Crystal & Symmetry & Theory & Polycrystalline transverse sound velocity [km/s] & Elastic-constant Debye temperature TD [K] \\
\hline
In2AlGaO6 & R3 & LDA & 3.656 & 554.4 \\
Na2Sr6BiSbO12 & R-3 & SevenNet-0+D3(BJ) (machine-learned potential) & 2.983 & 400.5 \\